Calculated properties

| formula | system | functional | remark | result |
|---|---|---|---|---|
| a-SiO2 slab with 4.1 surface OH per nm² | reaction Mo(CO)6 → Mo(CO)5* + CO at a full inhibitor layer of benzotriazole (bound by benzotriazole + OH* → C6H4N3* + H2O; 2.1 per nm²), less one molecule per cell,, supercell area 1.45 nm², p_gas = 10 Pa | transition-state theory on HSE06-D3(BJ)//r2SCAN+rVV10 | not checked against measurements; one patch of a glass that a learned potential made; the reference layer relaxed to a lower form; the slab has a lower form; with estimated vibrations | log10(r_net / s⁻¹) per site at 150 °C, competing reactions neglected -8.7; log10(r_net / s⁻¹) per site at 250 °C, competing reactions neglected -7.0; log10(r_net / s⁻¹) per site at 350 °C, competing reactions neglected -5.8 |
| bare W(110) | reaction Hf(NMe2)4 → C8H23HfN4* + H* (by C-H scission; Hf(NMe2)4 = tetrakis(dimethylamido)hafnium) at a full inhibitor layer of 1-hexyne (bound by BuCCH → C6H9* + ½ H2; 5.4 per nm²), less one molecule per cell,, 1.48 nm² cell | r2SCAN+rVV10 | - | Bader charge of the reacting W atom at the transition state 0.53 e; Bader charge of the reacting C atom at the transition state 0.52 e; Bader charge of the reacting H atom at the transition state -0.27 e |
| vacuum-separated HfO2 (011) slab containing 6 cation planes and constructed from the non-centrosymmetric orthorhombic structure (space group Pca2_1) | polar c axis, OH⁻ groups added to the positive face and H⁺ ions to the negative face, 1 of each per 37 Å² surface cell | HSE06 on r2SCAN+rVV10 geometries | this method missed its lab check; sensitive to the arrangement of H; the k-mesh can miss a band edge | ionization energy (IE) from the bulk VBM at the face with positive polarization charge 8.27 eV; bulk-referenced IP on the negative side of the polarization 6.94 eV |
| a single Cu adatom on Ru(0001) with Sn in a quarter of its top layer | - | PBEsol | the added element's arrangement is assumed | shortest interatomic distance to Ru at the equilibrium adsorption site (lowest in energy) 2.51 angstrom; elevation above the unadsorbed surface's outermost atom at the energetically lowest site 1.42 angstrom; net atomic charge from Bader analysis at the most stable site 0.02 e; absolute value of the Hirshfeld-projected spin moment on the adatom, most stable site 0.00 Bohr magnetons |
| amorphous InGaZnO4 with a low mass density of 5.53 g cm⁻³ | Zn atom (neighbours O at 1.94, 2.00 and 2.03 Å; nearest metal Zn at 2.74 Å; 2.17 Å from the defect) at an O vacancy holding one H (charge 0; as H on metal; the missing O was bonded to 3 In and 1 Zn; nearest metals In at 1.8 Å, Zn at 2.2 Å, In at 2.5 Å, In at 2.7 Å and In at 2.8 Å) | HSE06 on r2SCAN geometries | not checked against measurements; a learned potential made the glass; it may ionize in a larger cell; the isotropic part lacks core polarization; this form is never the stable one in HSE06 | A_iso(⁶⁷Zn) 246 MHz; principal value of A(⁶⁷Zn) with the smallest magnitude 234 MHz; principal ⁶⁷Zn hyperfine coupling constant of intermediate magnitude 238 MHz; ⁶⁷Zn hyperfine coupling A_zz (largest-magnitude principal value) 267 MHz |
| gas-phase reaction Hf(tBu)(NMe2)3 → HfH(NMe2)3 + Me2C=CH2 | - | PBE0-D3(BJ) | - | imaginary frequency of the transition state (absolute value) 287 1/cm; R_TS(C-H) for bond breaking 1.783 angstrom; R_TS(Hf-C) for bond breaking 2.530 angstrom; Hf-H distance of the forming bond at the TS 1.888 angstrom |
| amorphous In-Ga-Zn oxide (In:Ga:Zn = 1:2:1) | Ga atom (with a share of the trapped electrons; neighbours O at 1.88, 1.90 and 1.94 Å; nearest metal Ga at 2.52 Å; 1.66 Å from the defect) at an O vacancy (charge 0; the missing O was bonded to 3 Ga; nearest metals Ga at 1.5 Å, Ga at 1.7 Å, Ga at 2.6 Å, Ga at 3.4 Å and Zn at 3.4 Å) | r2SCAN ΔSCF | not checked against measurements; a learned potential made the glass | Ga 2p BE shift vs. mean Ga BE of the defect-free film -0.22 eV |
| gaseous IrCl2Br2⁺ | singlet, cation of: dibromodichloroiridium | ωB97M-V//ωB97X-D3(BJ) | - | E(triplet) − E(singlet) 0.40 eV |
| monoclinic zirconium dioxide | C_i center, charge -1, spin 1/2, about C1 symmetry, nucleus: O with 1 C at 1.40 Å and 3 Zr at 2.12 to 2.34 Å, 1.4 Å from the atom with the most spin | HSE06 | this charge is never the stable one | isotropic part of the ¹⁷O hyperfine tensor -15.7 MHz; ¹⁷O anisotropic HFCC A_aniso (A∥ = A_iso + 2A_aniso) -24.5 MHz; C_Q(¹⁷O) -4.52 MHz; η_Q 0.21; spin-up minus spin-down electron count in the atom's Voronoi cell 0.140 electrons; atomic s spin population ρ_s (PAW sphere) 0.003 electrons |
| gaseous Co(MeCp) | name: (methylcyclopentadienyl)cobalt | binary-encounter-Bethe (BEB) theory on Hartree-Fock orbitals with an ωB97M-V threshold | not checked against measurements; Hartree-Fock's electronic state may differ from DFT's | σ_ion (total, electron impact, 50 eV) 15.8 Å²; σ_ion (total, electron impact, 70 eV) 17.0 Å²; σ_ion (total, electron impact, 100 eV) 16.9 Å²; σ_ion (total, electron impact, 200 eV) 14.0 Å²; σ_ion (total, electron impact, 500 eV) 8.64 Å²; σ_ion (total, electron impact, 1000 eV) 5.37 Å² |
| splitting off of C from adsorbed CHCHCHC, leaving adsorbed CHCHCH, on Si-terminated tetragonal MoSi2(112) | - | harmonic transition-state theory on optB88-vdW//rev-vdW-DF2 | the same calculation in rev-vdW-DF2 missed its lab check on barriers; the surface itself rearranges | log10 k_b (s⁻¹ per site, unit coverages) at 300 °C 5.5 |
| gas-phase dissociative electron attachment e⁻ + NiH(acac) → Ni(acac) + H⁻ | acac: acetylacetonato | ωB97M-V//ωB97X-D3(BJ) | not checked against measurements | E_th (thermochemical, 0 K) 1.61 eV |